DFT results

near-interface O vacancy complexed with 2 H atoms at Al$_2$SiO$_5$/GaN(0001), 0.8 Å into the amorphous Al2SiO5 from interface 1, the Ga face, (0001), of GaN against Al2SiO5 by TASK (remark: one site in one model; a metastable level in HSE06; the passivant doesn't stay bonded at the defect; its depth differs with its charge; the same calculation in HSE06 missed its lab check) -> transition level above valence band of GaN (+4/+3) 1.63 eV
N vacancy with added O near the interface of Si$_3$N$_4$ on the polar faces of GaN, 1.5 Å into the amorphous Si3N4 from interface 1, the Ga face, (0001), of GaN against Si3N4 by HSE06 (remark: one site in one model; a metastable level; this method missed its lab check) -> transition level above valence band of GaN (0/-1) 2.07 eV
nitrogen-vacancy–hydrogen complex near the interface of Al$_2$O$_3$-capped GaN(0001), 6.2 Å into the GaN from interface 2, the N face, (000-1), of GaN against Al2O3 by HISS (remark: one site in one model; a metastable level in HSE06; the passivant doesn't stay bonded at the defect; the same calculation in HSE06 missed its lab check) -> transition level above valence band of GaN (+2/+1) 2.90 eV
near-interface H interstitial at SiO$_2$ on GaN(1$\bar{1}$00), 1.9 Å into the amorphous SiO2 from interface 2, bonded to 1 O at charge +1, bonded to 1 Si at charge -1 by r²SCAN (remark: one site in one model; one charge is only metastable; its depth differs with its charge; the same calculation in HSE06 missed its lab check) -> transition level above valence band of GaN (+1/-1) 2.46 eV
Ga dangling bond (backed by three N) with Si in place of the Ga near the interface of HfO2 on GaN(0001), 0.7 Å into the GaN from interface 1, the Ga face, (0001), of GaN against HfO2 by HISS (remark: one site in one model; the same calculation in HSE06 missed its lab check) -> transition level above valence band of GaN (+2/+1) 2.39 eV, transition level above valence band of GaN (+1/0) 3.23 eV
Ga vacancy near the pseudomorphic Al$_{0.5}$Ga$_{0.5}$N/GaN(0001) interface, 4.1 Å into the Al0.5Ga0.5N from interface 1, the Ga face, (0001), of GaN against Al0.5Ga0.5N, at a site bonded to 4 N by TASK (remark: one site in one model; one charge is only metastable; the defect moves or rebonds away from this site; a broken-symmetry spin state; the same calculation in HSE06 missed its lab check) -> transition level above valence band of GaN (+2/+1) -0.61 eV
Ga vacancy near the pseudomorphic Al$_{0.25}$Ga$_{0.75}$N/GaN(0001) interface, 6.1 Å into the Al0.25Ga0.75N from interface 2, the N face, (000-1), of GaN against Al0.25Ga0.75N, at a site bonded to 4 N by HSE06 (remark: one site in one model; a metastable level; a broken-symmetry spin state; this method missed its lab check) -> transition level above valence band of GaN (+1/0) 0.60 eV, transition level below conduction band of GaN (+1/0) 2.61 eV, transition level above valence band of Al0.25Ga0.75N (+1/0) 0.87 eV, transition level below conduction band of Al0.25Ga0.75N (+1/0) 2.84 eV